Computed values

At the r2SCAN meta-GGA level, YCoIn5 (space group P4/mmm, tetragonal) shows a density of 7.79 g/cm³, an energy above competing phases of 1 meV/atom, a cohesive energy of 3.28 eV/atom and a states at Fermi level of 0.32 per eV per atom.

According to r2SCANh, HoAg8Al7O16 (space group P-3m1, trigonal) has a formation energy of -2.16 eV/atom.

According to r2SCAN+rVV10, Ba2NbN3 (space group C2/c, monoclinic) has a bulk modulus of 71 GPa.

According to r2SCAN meta-GGA, the (210) surface plane of PdNb31N32 (space group Pm-3m, cubic) (remark: perhaps lowered by a distortion) has a surface energy of 1.45 J/m2.

According to r2SCAN meta-GGA, PbAl30SiN32 (space group P-43m, cubic) (treated as non-magnetic) has a volume of 10.7 Å³/atom.

At the HSE06 hybrid DFT level, Ca2BeN2 (space group I4/mmm, tetragonal) shows a calculated least direct gap of 2.09 eV.

According to r2SCAN meta-GGA, Ho2Ti2O7 (holmium dititanate) (space group Fd-3m, cubic) has a formation energy of -3.67 eV/atom.

At the r2SCAN+rVV10 level, Zn2SnGeP4 (space group I-4, tetragonal) shows an elongation of the equilibrium shape of 1.06, a flatness of the equilibrium shape of 1, a share of the equilibrium shape on its main form of face of 24 %, a mean surface energy of the equilibrium shape of 1.04 J/m², a formation energy of a 5 nm particle of -0.097 eV per atom and a sphericity of the equilibrium shape of 0.97.

At the r2SCAN+rVV10 level, Ca2RuO4 (dicalcium ruthenate) (space group Pbca, orthorhombic) shows a formation energy of -2.43 eV/atom.

At the r2SCAN, against HSE06's band edges level, iron in an interstitial position (Fe_{i}) in ordered Sc0.125Ga0.875N (space group Cm, monoclinic) shows a defect's donor level, below the conduction-band bottom of 0.17 eV and a defect's deepest level, from the nearer band edge of 1.26 eV.

At the DD-r2SCANH with spin-orbit coupling level, Li2ZnSiS4 (space group I-4, tetragonal) shows an excess of the least direct gap over the band gap by DD-r2SCANH of 0.08 eV.

According to DFT (PBEsol), the (010) surface plane of Ba3Al2Ge3 (space group Cmcm, orthorhombic) has a work function of 2.16 eV.